Crystal & Space group & Case & Functional & Remark & Result \\
\hline
WTaMoNi₅ & Cm, No. 8 & - & PBEsol & - & density of states N(E) averaged over approximately EF ± 0.2 eV 1.081 states/eV per atom \\
Ti₃TaIn₂C₂ & P3m1, No. 156 & - & LDA & doubtful: it includes the strain energy of another functional's geometry & formation energy -0.71 eV per atom \\
TiMoCN & R3m & - & PET-MAD-S 1.6 (machine-learned potential) & - & average volume per atom 10.0 A^3/atom \\
GaMnRh₂ & P4/mmm, No. 123 & - & SCAN & doubtful & average vF 3.395 10⁵ m/s \\
W₃Co₄Ag & P3m1, No. 156 & - & PET-OMat-S (machine-learned potential) & - & average volume per atom 13.9 A^3/atom \\
Ba₂CrNbO₆ & Fm3̄m, No. 225 & -1.6% uniaxial strain along [111] & PBEsol & not the ground state; doubtful & hole conductivity effective mass (directional harmonic mean) 2.757 m_e \\
Ta₇Ru & I4/mmm, No. 139 & - & HSE12 & - & density of states N(E) averaged over approximately EF ± 0.2 eV 0.610 states/eV per atom \\
Ta₅W₂ & C2/m, No. 12 & - & r²SCAN & - & average volume per atom 17.4 A^3/atom \\